Simulation summary

Crystal & Symmetry & System & Functional & Result & expt. \\
\hline
monoclinic FeCoB2 & No. 11 & - & PBEsol & cell volume per atom 7.6 A^3/atom & - \\
cubic tetrairon nitride & No. 221 & - & PBEsol & lattice parameter a 3.689 Å; mass per unit volume 7.850 g/cc; ⟨d_NN⟩ 1.997 Å & a = 3.797 Å (γ', 293 K), density 7212 kg/m³, or 7.212 g/cm³ (E2_1 cubic) \\
tetragonal AlInMnNi & No. 123 & under biaxial strain of +2% in the (001) plane & LDA & density of states within about 0.2 eV of the Fermi energy 0.552 states/eV per atom; DOS spin polarization near E_F -9.12 %; largest local magnetic moment (spin contribution) 2.294 μB; E(ε) − E(0) 5.484 meV per atom; average in-plane stress (σ_xx + σ_yy)/2 (tensile > 0) 3.063 GPa & - \\
In4Al2N4AsP & Cm & +3% uniaxial strain along [010] & PET-MAD-S 1.6+D3(BJ) (machine-learned potential) & cell volume per atom 17.2 A^3/atom & - \\